First-principles data

Ir(111) with adsorbed CH₂CF₂ was studied in RPBE//rev-vdW-DF2 (remark: the same calculation in rev-vdW-DF2 missed its lab check), where its adsorption energy E_ads (negative = bound) equals -0.56 eV and its reaction energy to form it from the gases CH₄, HF and H₂ equals 3.46 eV.